bare Ir(111) surface, band of the Mo-O stretch of O bonded to Ir and Mo (one mode per cell) at the reacting site after the step MoOCl4 → MoOCl3* + Cl*, lateral cell size 1.0 nm²; r²SCAN+rVV10 (remark: such values missed their lab check in r2SCAN+rVV10; the product may have lower forms); vibrational frequency in the harmonic approximation: 774 1/cm
an O vacancy near the interface of orthorhombic HfO2(100) on amorphous Al2O3, 0.1 Å into the orthorhombic HfO2 from interface 2, at a site bonded to 1 Al + 2 Hf, Fermi level at the VBM of orthorhombic HfO2, against O2 molecules; DFT-r2SCAN (remark: one site in one model; not checked against measurements); ΔH_f (q = +2): -0.25 eV; ΔH_f (q = +1): 3.53 eV; ΔH_f (q = 0): 6.67 eV; ΔH_f (q = -1): 11.36 eV
gas-phase dissociative ionization e⁻ + RhH(chd) → RhH + chd⁺ + 2 e⁻, chd: 1,3-cyclohexadiene; CCSD(T)//ωB97X-D3(BJ) (remark: not checked against measurements; some of this molecule's thresholds have a large triples correction); 0 K thermochemical threshold energy: 10.58 eV
NH3(ads) → NH2(ads) + H(ads) on Ru(0001) at a Cl precoverage of 6.9 nm⁻², simulation cell of 1.02 nm² in the surface plane; optB88-vdW//rev-vdW-DF2 (remark: the same calculation in rev-vdW-DF2 missed its lab check on clean surfaces' barriers); forward barrier E_a,fwd, referenced to the adsorbed reactant: 1.84 eV; transition-state energy relative to the separately adsorbed products: 1.05 eV; energy of the activated complex relative to the reactant in the gas phase: 0.65 eV; change in transition-state energy from the clean surface, with both energies relative to the gas: 0.55 eV
monoclinic gallium sesquioxide, S_O, O site surrounded by 3 Ga atoms averaging 1.91 Å away, m_tot(q = +2) = 0 μB, m_tot(q = +1) = 1 μB; DD-r²SCAN (remark: a lower electronic state was found; one charge is never the lowest (negative U); such values missed their lab check); E_rel (q = +2, from the q = +1 geometry): 3.14 eV
the aqueous cleavage of the Ge-Si bond of GeH2-Si on an edge of a ten-atom cage cut from silicon and capped with H, as on a (100) face, with Si elsewhere (a cluster model of SiGe) by HF2⁻, 3 further explicit waters, etchant at 1 mol/L, direct path with no adduct; r²SCAN-D4/SMD//B3LYP-D4 (remark: this method missed its lab check; ωB97M-V's barriers for Ge and SiGe are far above those from measured etch rates); maximum Gibbs energy rise from the reactants or any minimum to a later transition state at 25 °C: 151.3 kJ mol⁻¹; log10(k_Eyring/s⁻¹) per bond at 25 °C with 1 mol/L etchant: -13.7
ruthenium cluster (n = 3) on a monolayer MoTe2 support, most stable configuration found, no reaction with the surface; DFT-PBEsol (remark: the same calculation in r2SCAN+rVV10 missed its lab check; an atom lies within the surface; includes the cost of raising sunken adatoms to the surface; rests on an intact structure that is metastable against reacting with the surface); cluster binding energy per atom vs. separated adatoms on the surface (positive = bound): -0.65 eV; ΔE for detaching one adatom to infinite separation on the surface: 0.45 eV
pristine rutile SnO2(110), etch step *SnBr + HBr(g) → *SnBr-Br + H (on 1 O) (HBr splitting its H-Br bond; once the site has reacted with 1 HBr), periodic slab with a lateral area of 1.29 nm²; rev-vdW-DF2//r²SCAN+rVV10 (remark: not checked against measurements; sensitive to the slab's thickness); E_ads of the reactant (negative if bound): -0.34 eV
near-interface hydrogen interstitial in a-HfO2/ML-MoS2, depth 0.4 Å in 1L-MoS2 (from interface 2), 1 O neighbours at q = +1, 1 S neighbours at q = -1; HSE06+D3(BJ) (remark: one site in one model; this method missed its lab check); effective correlation energy U for defect charge q = 0: -2.57 eV
periclase (magnesium monoxide), Hf_Mg, total magnetic moment 0 μB for q = +2 and 1 μB for q = +1; DD-r²SCAN; generalised configuration coordinate offset ΔQ between the +2 and +1 charge states: 1.14 amu^½ Å; maximum atomic displacement between charge states +2 and +1: 0.11 angstrom
gas-phase ion-pair formation e⁻ + Nb(SiMe3)F4 → NbF4⁻ + SiMe3⁺ + e⁻; ωB97M-V//ωB97X-D3(BJ) (remark: not checked against measurements); 0 K thermochemical threshold energy: 6.43 eV
gas-phase dissociative electron attachment e⁻ + CrCpF → CrCp + F⁻; ωB97M-V//ωB97X-D3(BJ) (remark: not checked against measurements); 0 K thermochemical threshold energy: 2.34 eV
tetragonal HfAl3 in I4/mmm, #139, free-standing [110] nanowire (d = 1.28 nm), tI8 D0₂₂ lattice, 42 atoms per period along the axis, as Al31Hf11; PBEsol on rescaled r²SCAN geometries; Fermi-level DOS per atom: 0.636 states/(eV atom)
C2H4 adsorbed on θ-TaN(0001), with a full layer of NH in the places of the next N, coverage 1.12 per nm², intact; r²SCAN+rVV10 (remark: not checked against measurements; an idealized termination); E_ad (negative values indicate attraction to the surface): -0.23 eV
F-adsorbed ZrN(100) (θ = 14.3 F/nm², initially adsorbate-free surface), removal of one surface atom as ZrF4(g), lateral cell area of 0.84 nm²; r²SCAN+rVV10 (remark: not checked against measurements; a rebuilt layer, which a real surface needn't reach; an upper bound; the slab may be too thin); removal energy at the easiest site found, with any ligands taken from the surface: 3.83 eV
cubic HfN (hafnium(III) nitride) in Fm-3m, #225, free-standing [110] nanowire (d = 0.8 nm), 14-atom Hf7N7 repeat unit; PBEsol on rescaled r²SCAN geometries (remark: this method missed its lab check on elements' work functions); work function Φ: 3.62 eV
Cu migration along the Ti-terminated Rh(111)/TiN(111) coincidence interface, commensurate 16:13 interface supercell, rotated 13.9°, TiN strained -0.4%/-0.4%; DFT-PBEsol (remark: the same calculation in r2SCAN missed its lab check; an idealized interface; metastable, as the host can rebuild around the defect); energy barrier for migration along [-101] of the pair formed by Cu on a Rh site and a Rh vacancy: 2.10 eV; energy barrier for migration along [1-21] of the pair formed by Cu on a Rh site and a Rh vacancy: 2.10 eV
Si in Fd-3m, interstitial Fe at the Frank partial of vacancy type, Burgers vector 1/3⟨111⟩, line along ⟨110⟩, fault plane (111), core structure: 5/7 ring, with every atom fourfold, one defect per 15.4 Å of line; dielectric-dependent r²SCAN hybrid on r²SCAN geometries (remark: the same calculation in r2SCAN missed its lab check); E_b to the dislocation (q = +1, E_b > 0 attractive): 0.45 eV
CdTe in F-43m, Na on Cd's site at the Te core of the 30° Shockley partial, Burgers vector 1/6⟨112⟩, line along ⟨110⟩, glide plane (111), lowest core structure found, one defect per 18.5 Å of line; HSE06 on r²SCAN geometries (remark: not checked against measurements; includes the potential of a charged line, which depends on the cell); +1/-1 charge-state transition energy at the dislocation core, referenced to the bulk valence band edge: 1.15 eV
amorphous Ga-Zn oxide (Ga:Zn = 2:1), O atom (bonded to 2 Ga and 1 Zn; 2.72 Å from the defect) at interstitial H (charge +1; as a hydroxyl; nearest metals Ga at 2.4 Å, Zn at 2.4 Å, Ga at 2.6 Å, Ga at 3.1 Å and Ga at 3.3 Å); LAK on r²SCAN geometries (remark: such values missed their lab check; a learned potential made the glass); C_Q(¹⁷O): 5.02 MHz
cubic BAs in F-43m, Si on B's site next to interstitial H, charge 0, C3v symmetry, local vibrational mode: the 3rd highest of 4, mostly of atoms other than the defect's H, 2-fold degenerate, in a phonon gap; DFT-r2SCAN (remark: its lab check passed, but had no case like this); vibrational frequency in the harmonic approximation: 516 1/cm; harmonic frequency calculated in the 64-atom host supercell with one k-point: 512 1/cm
corundum (aluminum(III) oxide), vanadium on the Al site, 1×10^20 uncharged defects per cm³, each with 2 unpaired electrons; HSE06 (partly with r²SCAN force constants) + T-matrix and Boltzmann transport (remark: the same calculation in r2SCAN missed its lab check; leaves out scattering by the defect's spin or reorientation); mean phonon-defect scattering rate at 2 THz (mass perturbation only): 0.063 ns⁻¹; mean phonon-defect scattering rate at 3 THz (mass perturbation only): 0.38 ns⁻¹; mean phonon-defect scattering rate at 4 THz (mass perturbation only): 1.6 ns⁻¹; mean phonon-defect scattering rate at 6 THz (mass perturbation only): 25 ns⁻¹; mean phonon-defect scattering rate at 8 THz (mass perturbation only): 59 ns⁻¹; mean phonon-defect scattering rate at 12 THz (mass perturbation only): 29 ns⁻¹
thermal ALD of MoSi2 on Mo/Si-terminated tetragonal MoSi2(110) from MoBr4, then Si2Cl6, then H2, doses: 10 Pa for 2 s then 100 Pa for 10 s then 100 Pa for 10 s, with 5 s purges; a mean-field microkinetic model on rev-vdW-DF2 (worse than guessing on published processes) (remark: this model missed its lab check; growth from the precursor alone may be false; some by-products' volatility is assumed; self-limited growth); net Mo GPC at 200 °C: 0.41 atoms/nm²; net Si GPC at 200 °C: 0.81 atoms/nm²; net Mo GPC at 300 °C: 8.1 atoms/nm²; net Si GPC at 300 °C: 16 atoms/nm²
Ia-3 In2O3 with 9.5×10²⁰ B atoms/cm³ occupying 3.12% of the In positions, dopants: neutral and periodic, site neighbors: 6 O, lattice: undoped r2SCAN, site symmetry: 1, SOC: off; TASK on r²SCAN geometries (remark: not checked against measurements; another form is close in energy, and other methods may prefer it); shift of the valence band maximum on doping, referenced to the host atomic cores: 0.012 eV; spectral weight P_Km(k) of the valence band edge state: 78 %; B-projected weight of the valence-band edge: 0.0 %; change in CBM energy due to doping, with the host atom cores as reference: 0.023 eV; spectral weight retained by the conduction band edge: 94 %; fraction of the conduction band edge state on boron: 0.3 %